Calculations on TiF2Cl2 (Cmmm) with PBE+D3(BJ) yield a lattice parameter a of 3.906 angstrom, a b-axis length of 15.12 angstrom, a lattice constant c of 3.903 angstrom, a density ρ of 2.259 g/cm³, a mean NN distance of 2.066 angstrom and a mean nearest-neighbour (NN) separation for chlorine of 2.236 angstrom.

Calculations on monoclinic ordered Ge0.125Si0.875 (Pm, no. 6) with DFT-PBEsol yield a lattice parameter a of 6.354 angstrom, a b-axis length of 3.844 angstrom, a lattice constant c of 6.658 angstrom, a density ρ of 2.749 g/cm³, a mean NN distance of 2.353 angstrom and a mean Ge–neighbor distance (4 nearest neighbors) of 2.388 angstrom.

Calculations on W2CO (P3m1) with DFT-PBEsol yield a lattice parameter a of 2.937 angstrom, a lattice constant c of 6.420 angstrom, a density ρ of 13.70 g/cm³, a mean NN distance of 2.010 angstrom and a closest atom–atom distance of 1.960 angstrom.

With DFT-PBE, we obtain for Cd substituting for Al (next to 6 Al, 2 Ta and 4 Ti) in TiTaAl2 (P2/m) (1 in 18) a lattice parameter a of 5.046 angstrom, a b-axis length of 2.865 angstrom, a lattice constant c of 5.103 angstrom, an average bond length at the dopant site (12 nearest neighbors) of 2.946 angstrom and a lattice volume change on a per-atom basis of 0.746 %.